DFT results

## Co5 Pd1 (space group P-6m2), -2.4% (11-20) biaxial strain
GGA-PBE results
electronic DOS in a window of about ±0.2 eV centered on the Fermi energy: 0.906 states/eV per atom
spin polarization near E_F: -65.79 %
largest on-site spin moment: 1.743 μB
⟨σ_∥⟩ (tension positive): -8.252 GPa